| formula | space group | functional | bulk modulus [GPa] |
|---|---|---|---|
| BiIn₂SbS₆ | Pmn2₁ | r²SCAN+rVV10 | 38 |
| Ni4H3 | I4/mmm | r2SCAN | 212 |